{"formula": "MgCdZn2O4", "sg": "No. 38", "case": "(010) face, 8.0 Å thick film", "xc": "r2SCAN", "work function [eV]": 5.1}
{"formula": "TlGaTeS", "sg": "No. 160", "case": "2D slab, thickness of 2 layers", "xc": "LDA", "work function [eV]": 4.8}
{"formula": "YHg", "sg": "No. 221", "case": "(110) face, 7.8 Å thick film", "xc": "PBEsol", "work function [eV]": 3.8}
{"formula": "TiTaRu4Al2", "sg": "No. 166", "case": "(11-20) face, 10.7 Å thick film", "xc": "PBEsol", "work function [eV]": 4.7}
{"formula": "W4BO", "sg": "No. 119", "case": "(100) face, 6.5 Å thick film", "xc": "PBE", "work function [eV]": 4.5}
{"formula": "MnP-type PtSi", "case": "(010) face, 5.4 Å thick film", "xc": "r2SCAN+rVV10", "work function [eV]": 5.0, "expt.": "PtSi (Pnma): work function 5.4 eV (300 K)"}
{"formula": "TaTe2", "sg": "R-3m", "case": "sheet, 3 layers", "xc": "PBE+D3(BJ)", "work function [eV]": 4.4}
{"formula": "ThNiIn", "sg": "No. 189", "case": "(10-10) face, 12.5 Å thick film", "xc": "r2SCAN", "work function [eV]": 3.1}
{"formula": "PbSnSe3", "sg": "No. 156", "case": "2D slab, thickness of 3 layers", "xc": "rev-vdW-DF2", "remark": "doubtful", "work function [eV]": 5.9}
{"formula": "PdNiAu2", "sg": "No. 123", "case": "(110) face, 8.3 Å thick film", "xc": "RPBE", "work function [eV]": 4.8}
{"formula": "W2GeSi", "sg": "No. 187", "case": "(11-20) face, 7.8 Å thick film", "xc": "PBEsol", "work function [eV]": 4.6}
{"formula": "Ti2Mo2CN", "sg": "I-4m2", "case": "(100) surface, 8.4 Å film", "xc": "r2SCAN+rVV10", "work function [eV]": 4.0}